DFT results

hafnium titanium nitride HfTi2N3 in I4/mmm, No. 139 / PET-MAD-S 1.6 (machine-learned potential) / frequency of the lowest Γ-point optical mode (negative values denote imaginary frequencies): 131.4 cm⁻¹
Pt2Pd2GeSi3 in Pm / PET-OMat-S (machine-learned potential) / frequency of the lowest Γ-point optical mode (negative values denote imaginary frequencies): 50.25 cm⁻¹
tantalum niobium sulfide TaNb3S8 in Cmmm, No. 65 / DFT-PBEsol / frequency of the lowest Γ-point optical mode (negative values denote imaginary frequencies): 48.94 cm⁻¹
SiGe in P63mc, No. 186, (11-20)-plane biaxial strain: -4.5% / PET-OMAD-S (machine-learned potential) / frequency of the lowest Γ-point optical mode (negative values denote imaginary frequencies): 44.54 cm⁻¹
PtCoGeSi in Pmn21, No. 31 / PET-OMat-S (machine-learned potential) / frequency of the lowest Γ-point optical mode (negative values denote imaginary frequencies): 76.67 cm⁻¹
Ca3AsBi in Pm-3m, No. 221 / PET-OMat-S (machine-learned potential) / frequency of the lowest Γ-point optical mode (negative values denote imaginary frequencies): -34.53 cm⁻¹
In3Ga intermetallic in Cmmm, No. 65, P = 3 GPa / DFT (LDA) / frequency of the lowest Γ-point optical mode (negative values denote imaginary frequencies): 27.74 cm⁻¹
1T-TaS2 in P-3m1, +0.5% uniaxial strain along [1-100] / PBE+D3(BJ) / frequency of the lowest Γ-point optical mode (negative values denote imaginary frequencies): 226.6 cm⁻¹
aluminum nitride (AlN), nanosheet, -1.6% equibiaxial in-plane strain / PET-OMat-S (machine-learned potential) / frequency of the lowest Γ-point optical mode (negative values denote imaginary frequencies): 358.7 cm⁻¹
aluminum arsenate (AlAsO4) in I-4, No. 82 / DFT-PBEsol / frequency of the lowest Γ-point optical mode (negative values denote imaginary frequencies): 135.2 cm⁻¹
CaTiCo10 intermetallic in P6/mmm, No. 191 / PET-OMat-S (machine-learned potential) / frequency of the lowest Γ-point optical mode (negative values denote imaginary frequencies): 35.07 cm⁻¹
yttrium scandium phosphide YSc3P4 in R-3m, No. 166 / PET-OMAD-S (machine-learned potential) / frequency of the lowest Γ-point optical mode (negative values denote imaginary frequencies): 111.5 cm⁻¹
Sn4Ge3Si3 in Imm2, No. 44 / PET-OMAD-S (machine-learned potential) / frequency of the lowest Γ-point optical mode (negative values denote imaginary frequencies): 38.85 cm⁻¹
Co4GeSi3 in R3, +1.5% uniaxial strain along [0001], other dimensions held / GFN1-xTB (tight binding) / frequency of the lowest Γ-point optical mode (negative values denote imaginary frequencies): 139.8 cm⁻¹
SnSiO4 in Cmmm, No. 65, (100)-plane biaxial strain: -1.5% / rigid-ion Morse (force field) / frequency of the lowest Γ-point optical mode (negative values denote imaginary frequencies): -162.8 cm⁻¹
barium iron tantalate (Ba2FeTaO6) in P4/mmm, No. 123 / PET-OMat-S (machine-learned potential) / frequency of the lowest Γ-point optical mode (negative values denote imaginary frequencies): 57.33 cm⁻¹
LiPb2LaTi4O12 in I4/mmm, No. 139 / SevenNet-l3i5 (machine-learned potential) / frequency of the lowest Γ-point optical mode (negative values denote imaginary frequencies): -195.2 cm⁻¹
Sc2GeSiO7 in Cm, No. 8 / DFT-PBEsol / frequency of the lowest Γ-point optical mode (negative values denote imaginary frequencies): 109.4 cm⁻¹
aluminum fluoride (AlF3) in Pm-3m, No. 221, -1.5% strain applied along the [001] axis / DFT-PBEsol / frequency of the lowest Γ-point optical mode (negative values denote imaginary frequencies): 210.1 cm⁻¹ / average ε∞: 1.915 / long-wavelength refractive index n∞ averaged over polarisation directions: 1.384 / linear birefringence (e-ray index minus o-ray index): -0.004; vs expt.: unstrained AlF3 (R-3c): refractive index = 1.38 (average index)
aluminum bismuth arsenide Al2BiAs in P-4m2, No. 115 / DFT (LDA) / frequency of the lowest Γ-point optical mode (negative values denote imaginary frequencies): 61.19 cm⁻¹
SnSi2O6 in C2/c, No. 15, (100)-plane biaxial strain: +1% / DFT-PBEsol / frequency of the lowest Γ-point optical mode (negative values denote imaginary frequencies): 119.0 cm⁻¹ / average ε∞: 3.099 / long-wavelength refractive index n∞ averaged over polarisation directions: 1.760
antiperovskite Ti3AlN, +3% strain applied along the [110] axis / DFT (r2SCAN) / frequency of the lowest Γ-point optical mode (negative values denote imaginary frequencies): 133.8 cm⁻¹
CsNaCl2 in R-3m, +1.5% biaxial strain in the (0001) plane / DFT-PBE / frequency of the lowest Γ-point optical mode (negative values denote imaginary frequencies): 65.84 cm⁻¹ / average ε∞: 2.488
CuAlSb4O12 in P2/m, No. 10 / SevenNet-l3i5 (machine-learned potential) / frequency of the lowest Γ-point optical mode (negative values denote imaginary frequencies): 69.98 cm⁻¹
perovskite sodium magnesium fluoride in Pnma, No. 62 / DFT-PBEsol / frequency of the lowest Γ-point optical mode (negative values denote imaginary frequencies): 89.77 cm⁻¹ / average ε∞: 1.988 / long-wavelength refractive index n∞ averaged over polarisation directions: 1.410; vs expt.: refractive index = 1.364 (neighborite, at 589 nm, mean index)
Zr6PtGa2 intermetallic in P-62m, No. 189 / DFT-PBEsol / frequency of the lowest Γ-point optical mode (negative values denote imaginary frequencies): 88.55 cm⁻¹
δ2-molybdenum mononitride, P = 7.5 GPa / DFT-PBE / frequency of the lowest Γ-point optical mode (negative values denote imaginary frequencies): 156.5 cm⁻¹
strontium silver nickel arsenide SrAgNiAs2 in I-4m2, No. 119, +2% biaxial (001) strain at constant perpendicular cell length / DFT-PBEsol / frequency of the lowest Γ-point optical mode (negative values denote imaginary frequencies): 22.69 cm⁻¹
Sb2B3N5 in R3m, No. 160 / PET-OMAD-S (machine-learned potential) / frequency of the lowest Γ-point optical mode (negative values denote imaginary frequencies): -33.95 cm⁻¹
AlB2-type scandium diboride in P6/mmm, No. 191, -1.5% strain applied along the [1-100] axis / DFT-PBEsol / frequency of the lowest Γ-point optical mode (negative values denote imaginary frequencies): 428.8 cm⁻¹
cubic perovskite RbBiO3, lattice parameters set to CsBiO3 values / DFT-PBEsol / frequency of the lowest Γ-point optical mode (negative values denote imaginary frequencies): 102.4 cm⁻¹
Cd2TiMnO6 in P4/mmm / SevenNet-l3i5 (machine-learned potential) / frequency of the lowest Γ-point optical mode (negative values denote imaginary frequencies): -160.5 cm⁻¹